Calculated properties

Q: What does r2SCAN+rVV10 give for the etch step (*N)2SiF2 + FNO(g) → (*N)SiF3 + *N(NO) (FNO breaking the Si-N back bond; once the site has reacted with 1 HF; the site also has a dative bond to *NH2) on β-Si₃N₄(0001) with F and NH coverages of 6.0 and 6.0 nm⁻² (1.50 nm² slab model)?
A: The length of the new Si-F bond in the product is 1.65 Å and the length of the new N-N bond in the product is 1.49 Å.